DFT results

crystal  symmetry  system  functional  remark  result
free-standing (001) slab of polar orthorhombic (Pca21) Hf0.5Zr0.5O2 with 3 cation layers  -  polar direction c, Hf/Zr/Hf/Zr plane sequence, 1×2 slab cell, O²⁻ addition (positive face) and removal (negative face), 1 of each per 53 Å² cell  PBEsol on r2SCAN+rVV10 geometries  not checked against measurements; the bare film is only metastable; it may have no barrier to the lower form; only metastable  energy change from the bare film (per pair of charges put on the faces, negative if favorable) -2.048 eV
amorphous In-Ga-Zn oxide (In:Ga:Zn = 2:3:1)  -  O atom (bonded to 3 Ga; 3.84 Å from the defect) at interstitial H (charge -1; as a hydroxyl; nearest metals Ga at 2.3 Å, Ga at 2.3 Å, Ga at 2.7 Å, In at 2.8 Å and In at 2.9 Å)  r2SCAN meta-GGA  such values missed their lab check; a learned potential made the glass; metals trap two of the electrons, and in HSE06 such forms are almost never as stable as charge +1  quadrupole coupling C_Q of ¹⁷O 5.66 MHz; field-gradient asymmetry η 0.49
α-cristobalite SiO2(101) surface with 4.9 single silanol groups per nm²  -  V atom (in C3H7O2V; bonded to 2 O, and to 2 O of the surface) of the adsorbed product of the step O-VO(OiPr)2* + H → O-VO(OiPr)* + iPrOH (earlier: VO(OiPr)3 binds at O-H and loses OiPr as iPrOH), surface coverage 0.61 nm⁻²  r2SCAN ΔSCF on r2SCAN+rVV10 geometries  its lab check passed, but had no case like this; its calibration, in a metal, may not carry over; the product may have lower forms; about the mean of a spin-split line; less sure for a transition metal in a compound  core-level V 2p3/2 binding energy (from the vacuum level of the adsorbate-free surface, calibrated to one measured line) 521.48 eV
3C-gallium monophosphide  -  zirconium at the gallium position, lowest formation energy configuration for each q  HSE06 hybrid DFT  not checked against measurements  lowest principal value of the elastic dipole (positive if it expands the crystal) (charge 0) 6.1 eV; middle principal value of the elastic dipole (positive if it expands the crystal) (charge 0) 6.1 eV; highest principal value of the elastic dipole (positive if it expands the crystal) (charge 0) 8.8 eV
SiO2/4H-SiC(1-100) interface  -  C atom (bonded to 1 C at 1.56 Å and 3 Si at 1.90 to 1.95 Å; bonded to the added C; 1.1 Å into the 4H-SiC from the interface) at interstitial C (charge -1; spin moment 1 μB; 0.9 Å into the 4H-SiC from the interface) in a stack  HSE06 ΔSCF  atoms' shifts narrowly missed their lab check; one small model of the interface; the mean of any spin-split line; includes a wider rearrangement of the stack; atoms move off their sites  core-level C 1s binding-energy shift (relative to the mean line inside the 4H-SiC without the defect) 0.29 eV
MoNBr(a) + H(a) → MoN(a) + HBr(a) step on a β-Mo2N(001) slab with both Mo and N in the terminating layer  -  -  r2SCAN+rVV10//rev-vdW-DF2  the same calculation in rev-vdW-DF2 missed its lab check; the path's real top is probably higher; only an estimate, as no saddle converged; the top lies below the separated reactants or products  activation barrier from the separately adsorbed reactants 2.74 eV
Ni2Al3  No. 164  zirconium at the aluminum position, lowest-energy inequivalent site  PBEsol on r2SCAN geometries  not checked against measurements  solution energy (against bulk Zr and bulk Al) 1.14 eV
diamond cubic Si  Fd-3m  interstitial Cl, charge 0, spin 1/2, about C2 symmetry, nucleus: Si with 1 Cl at 2.17 Å and 3 Si at 2.31 to 2.37 Å, with the most spin, mean of 2 alike  DD-PBE0 on HSE06 geometries  the cell is far too small for this state; sensitive to the k-mesh; the isotropic part lacks core polarization  isotropic ²⁹Si hyperfine coupling a -66.7 MHz; axial ²⁹Si hyperfine coupling b (A∥ = a + 2b) -6.18 MHz
amorphous multicomponent oxide with In, Ga and Zn cations in a mole ratio of 1:3:2  -  O atom (bonded to 2 Ga and 1 Zn; 2.79 Å from the defect) at an O vacancy (charge +2; the missing O was bonded to 2 Ga and 1 Zn; nearest metals Ga at 2.0 Å, Zn at 2.2 Å, Ga at 2.2 Å, Ga at 2.9 Å and Ga at 2.9 Å)  HSE06 on r2SCAN geometries  such values missed their lab check; a learned potential made the glass  quadrupole coupling C_Q of ¹⁷O 5.56 MHz
reaction Mo(CH2CHCH2)Cp(CO)2* → MoCp(CO)2* + CH2CHCH2* on Mo(321) precovered with 1.8 CH2CHCH2 per nm²  -  A = 1.67 nm²  RPBE//rev-vdW-DF2  the barrier may be far too high, as the path may not begin at the reactant's lowest pose; the layer rearranges into a higher form than its reference, and a lower one may exist; the search may have missed a lower arrangement of the layer; the saddle is mainly another motion than the bond's breaking  energy of the transition state relative to the gas-phase reactant -0.61 eV
ordered Ga0.75Al0.25P  No. 215  chromium at the gallium position, chemically ordered alloy, elemental reservoirs (Δμ_i = 0 for all species)  r2SCAN with HSE06 band edges  not checked against measurements  formation energy with Fermi level in mid gap 1.64 eV; most stable charge with Fermi level in mid gap 0.00 e
aminated monoclinic HfO2(001) slab with 3.8 NH2 and 3.8 OH per nm², both in bridge sites  -  C atom (bonded to 3 H and C; C-C 1.50 Å) of intact adsorbed acetylacetone (enol), surface coverage 0.95 nm⁻²  r2SCAN ΔSCF on r2SCAN+rVV10 geometries  its lab check passed, but had no case like this; the surface is metastable, as it has a lower form; at best metastable, as a reacted form is lower  core-level C 1s binding energy (from the vacuum level of the adsorbate-free surface, calibrated to one measured line) 290.27 eV
4H-carborundum  No. 186  nitrogen at the carbon position complexed with interstitial hydrogen, lowest formation energy configuration for each q  HSE06 hybrid DFT  the pair may not be bound; not checked against measurements  relaxation volume (charge +2, Fermi level at the valence band top) -0.3 Å³; relaxation volume (charge +2, Fermi level at the conduction band bottom) 0.4 Å³; slope of the formation energy with tensile biaxial strain in the (001) plane (charge +2, Fermi level at the valence band top) -55 meV/%; slope of the formation energy with tensile strain under uniaxial stress along [100] (charge +2, Fermi level at the valence band top, minimum over orientations) -61 meV/%; slope of the formation energy with tensile strain under uniaxial stress along [100] (charge +2, Fermi level at the valence band top, maximum over orientations) 1 meV/%
copper dialuminide (CuAl2)  No. 140  Ar on Al's site near Al on Cu's site  PBEsol + defect scattering theory  not checked against measurements  residual resistivity in the dilute limit (averaged over directions) 12.3 μΩ cm per at.%
Rh(111) (clean surface)  -  C atom (in CO; bonded to O, and to 3 Rh of the surface) of reacted Cr(CO)6 (split into C4CrO4 (on Rh) and 2 × CO (on Rh)), surface coverage 1.01 nm⁻²  RPBE ΔSCF on r2SCAN+rVV10 geometries  its lab check passed, but had no case like this; other products may be lower  core-level C 1s binding energy (from the Fermi level, calibrated to one measured line) 285.20 eV
the reaction Ru(Me-amd)(CO)2* → Ru(Me-amd)(CO)* + CO* on Al/Ru-terminated RuAl(110)  -  Me-amd: N,N'-dimethylacetamidinate  rev-vdW-DF2  this method missed its lab check; an earlier saddle may be higher  activation barrier from the adsorbed reactant 0.33 eV
In2O3 with an amorphous structure  -  In atom (bonded to 5 O and 1 H; to 6 O without the defect; 1.92 Å from the defect) at an O vacancy holding one H (charge +1; as H on metal; the missing O was bonded to 4 In; nearest metals In at 2.0 Å, In at 2.1 Å, In at 2.2 Å, In at 2.9 Å and In at 3.5 Å)  r2SCAN meta-GGA  not checked against measurements; a learned potential made the glass; without the cell's charged background, about 0.2 eV higher per unit of positive charge; with the core hole its sign may differ  initial-state In 1s binding-energy shift (relative to its element's mean in the defect-free film) 0.10 eV; initial-state In 1s binding-energy shift (relative to the same atom without the defect) 0.31 eV
Ir(111) surface with a 1/4 ML (2×2) oxygen overlayer in fcc hollow sites  -  Cl atom (bonded to Ga; one of 2 alike) of intact adsorbed GaCl3, surface coverage 0.98 nm⁻²  PBEsol ΔSCF on r2SCAN+rVV10 geometries  its lab check passed, but had no case like this; at best metastable, as a reacted form is lower  core-level Cl 2p3/2 binding energy (from the Fermi level, calibrated to one measured line) 198.45 eV
reaction Co(tmeda)Cl2* → CoCl2* + tmeda* on Si-terminated CoSi2(111) precovered with 16.1 Si per nm²  -  1.49 nm² cell, tmeda: tetramethylethylenediamine  rev-vdW-DF2  this method missed its lab check on clean surfaces' barriers; only an estimate, as no saddle converged; a reactant or product has no intact minimum  energy of the transition state relative to the gas-phase reactant -1.39 eV
zinc-blende ZnTe  -  aluminum at the zinc position complexed with aluminum at the zinc position, lowest formation energy configuration for each q  DD-r2SCAN  not checked against measurements  relaxation volume (charge 0) 7.9 Å³; slope of the formation energy with tensile biaxial strain in the (001) plane (charge 0, minimum over orientations) -35 meV/%; slope of the formation energy with tensile biaxial strain in the (001) plane (charge 0, maximum over orientations) 1 meV/%; slope of the formation energy with tensile strain under uniaxial stress along [110] (charge 0, minimum over orientations) -34 meV/%; slope of the formation energy with tensile strain under uniaxial stress along [110] (charge 0, maximum over orientations) 8 meV/%
amorphous In-Zn-O with In:Zn = 2:1  -  O atom (bonded to 1 In and 2 Zn; 3.73 Å from the defect) at an O vacancy holding one H (charge +1; as H on metal; the missing O was bonded to 4 In; nearest metals In at 2.1 Å, In at 2.2 Å, In at 2.4 Å, In at 2.8 Å and Zn at 3.7 Å)  HSE06 on r2SCAN geometries  such values missed their lab check; a learned potential made the glass; the structure isn't a minimum in HSE06  quadrupole coupling C_Q of ¹⁷O 4.48 MHz
amorphous In-Ga-Zn oxide (In:Ga:Zn = 1:1:4)  -  Zn atom (bonded to 5 O at 1.98 to 2.16 Å), defect-free, quenched sample 5  r2SCAN meta-GGA  such values missed their lab check; a learned potential made the glass  quadrupole coupling C_Q of ⁶⁷Zn -11.9 MHz; field-gradient asymmetry η 0.68
monoclinic gallium sesquioxide  -  iron at the gallium position complexed with lithium at the gallium position, lowest formation energy configuration for each q  r2SCAN meta-GGA  its two charges lie on unlike sites or axes; not checked against measurements  transition level above valence band (0/-1) 0.52 eV; pressure coefficient of the transition level's height above the valence band (0/-1) 5 meV/GPa; pressure coefficient of the transition level's depth below the conduction band (0/-1) 40 meV/GPa
amorphous In-Ga-Zn oxide (In:Ga:Zn = 3:1:1)  -  O atom (bonded to 2 In and 1 Ga at 1.89 to 2.20 Å), defect-free, quenched sample 6  r2SCAN meta-GGA  such values missed their lab check; a learned potential made the glass  quadrupole coupling C_Q of ¹⁷O 6.39 MHz; field-gradient asymmetry η 0.39
zircon-type hafnium(IV) silicate  -  boron at the silicon position complexed with an oxygen monovacancy, charge +2, spin 1/2, about Cs symmetry, nucleus: O with 1 Si at 1.63 Å and 2 Hf at 2.09 to 2.40 Å, 2.57 Å from the atom with the most spin, mean of 2 alike  PBEsol on HSE06 geometries  -  isotropic ¹⁷O hyperfine coupling a -8.43 MHz; axial ¹⁷O hyperfine coupling b (A∥ = a + 2b) -12.9 MHz; quadrupole coupling eQVzz/h of ¹⁷O 2.92 MHz; net spin on the atom (in its Voronoi cell) 0.080 electrons
α-Al2O3  R-3c  Ga on Al's site next to Ge on Al's site, charge 0, spin 1/2, about C3 symmetry, nucleus: Al with 6 O at 1.84 to 1.98 Å, 2.85 Å from the atom with the most spin, mean of 3 alike  HSE06 hybrid DFT  this charge is never the stable one; the isotropic part lacks core polarization  principal ²⁷Al hyperfine value (smallest in size) -3.34 MHz; principal ²⁷Al hyperfine value (middle in size) -4.60 MHz; principal ²⁷Al hyperfine value (largest in size) -4.86 MHz
wurtzite CdS (P63mc) with Br on 6.25% of the S sites (1.2×10²¹ cm⁻³)  -  periodic array of neutral dopants, at the undoped r2SCAN+rVV10 lattice, no spin-orbit coupling  TASK on r2SCAN geometries  the same calculation in HSE06 missed its lab check  optical effective mass along c (undoped host with as many electrons in rigid bands) 0.495 m_e; optical effective mass perpendicular to c (undoped host with as many electrons in rigid bands) 0.549 m_e
gaseous Bi(C7H14NS2)3 (C7H14NS2 has SMILES CCCCN(CC)C(=S)[S-])  -  from the P-1 crystal, 2 f.u. per primitive cell  rev-vdW-DF2  -  lowest harmonic wavenumber 9 cm-1
Si(CH2CH2CF3)(CH3)2-OSiH3 (a model compound for silanized oxides or low-k films) undergoing Si–O cleavage by OH⁻ in aqueous medium  -  1 M etchant, 3 more waters treated explicitly, associative channel  r2SCAN-D4/SMD//B3LYP-D4  this method missed its lab check  Gibbs energy barrier at 25 °C (largest rise from the reactants or any minimum reached first) 70.9 kJ/mol; log10 of the Eyring rate per bond in s⁻¹ (25 °C, 1 mol/L of etchant) 0.4
amorphous multicomponent oxide with In, Ga and Zn cations in a mole ratio of 1:4:1  -  O atom (bonded to 1 In and 2 Ga; to 3 Ga without the defect; 3.79 Å from the defect) at an O vacancy holding one H (charge -1; as H on metal; the missing O was bonded to 1 In, 1 Ga and 2 Zn; nearest metals Zn at 1.9 Å, Zn at 2.0 Å, Ga at 2.2 Å, In at 2.2 Å and Ga at 3.4 Å)  r2SCAN meta-GGA  such values missed their lab check; a learned potential made the glass; metals trap two of the electrons, and in HSE06 such forms are almost never as stable as charge +1; includes a lasting rearrangement of the glass  quadrupole coupling C_Q of ¹⁷O 5.59 MHz; field-gradient asymmetry η 0.49
W on Hf's site near the interface of amorphous HfO2 on monolayer WSe2  -  2.7 Å into the amorphous HfO2 from interface 1, at a site bonded to 7 O  HSE06+D3(BJ)  one site in one model; this method missed its lab check  transition level above valence band of amorphous HfO2 (+1/0) 3.74 eV; transition level below conduction band of amorphous HfO2 (+1/0) 1.81 eV
GeO2 on Ge(001)  -  Ge atom (bonded to 3 Ge at 2.49 to 2.58 Å; 0.0 Å from the defect's centre; 1.4 Å into the Ge from the interface) at a Ge dangling bond (backed by three Ge) (charge 0; spin moment 1 μB; 1.4 Å into the Ge from the interface) in a stack  HSE06 hybrid DFT  one small model of the interface  intrinsic-atomic-orbital (IAO) charge of Ge (ground state) 0.12 e